Simulation summary

TaVCN [P3m1]
functional: revPBE
near-Fermi-level density of states (DOS, window half-width ≈ 0.4 eV): 0.610 states/eV per atom